DFT results

tetragonal UCs$_2$I$_5$Br (#107) / PBEsol / maximum local spin moment 1.960 μ_B / energy relative to the composition-weighted average of Cs$_2$UBr$_6$ and Cs$_2$UI$_6$ in their Fm-3m forms 1.161 meV/atom
monoclinic VTiO$_4$ (#11) / r2SCAN / maximum local spin moment 0.783 μ_B
monoclinic ReLa$_2$LiO$_6$ (#14), neutral Re vacancy (VRe), 40-atom host supercell / r2SCAN (remark: doubtful) / maximum local spin moment 0.201 μ_B
monoclinic EuRbS$_2$O$_8$ (#15) / PBEsol / maximum local spin moment 6.116 μ_B
rhombohedral CrZr$_6$N$_7$ (#166), neutral Cr-on-Zr antisite defect (CrZr) (site 3 of 3), 42-atom host supercell / HSE12s / maximum local spin moment 2.680 μ_B
monoclinic VNb$_2$O$_6$ (#12) / HSE06 / maximum local spin moment 2.666 μ_B
orthorhombic CuPd$_3$Fe (100) surface (#63), 7.8 Å thick / r2SCAN+rVV10 / maximum local spin moment 3.594 μ_B
SrV3O7 (Pmmn) / r2SCAN+D3(BJ)-ATM / maximum local spin moment 0.779 μ_B
trigonal VMoW$_2$Te$_8$ (#156) / r2SCAN+rVV10 / maximum local spin moment 1.233 μ_B
tetragonal Al$_2$Co$_2$Ti (#139) / PBEsol+SOC / maximum local spin moment 1.269 μ_B / maximum absolute site-resolved orbital moment m$_{orb}$ 0.045 μ_B
monoclinic Nb$_3$LiO$_8$ (#8), substitutional Mg impurity at the Li site (MgLi), 1-in-4 replacement / r2SCAN+rVV10 / maximum local spin moment 0.141 μ_B
NaInGe2O6 (C2/c), N substituting for O (2-fold site), 1 in 24 / r2SCAN (remark: doubtful: two programs disagree under PBEsol) / maximum local spin moment 0.672 μ_B
monoclinic Zn$_2$MnO$_3$ (#9) / HLE16 / maximum local spin moment 4.588 μ_B
trigonal NiLaO$_6$I (#149) / r2SCAN+rVV10 / maximum local spin moment 1.678 μ_B
zinc-blende InP (F-43m), Co substituting for In, 1 in 16 / optB88-vdW / maximum local spin moment 1.617 μ_B
rhombohedral NiBa$_3$O$_4$ (#167) / HLE16 / maximum local spin moment 1.240 μ_B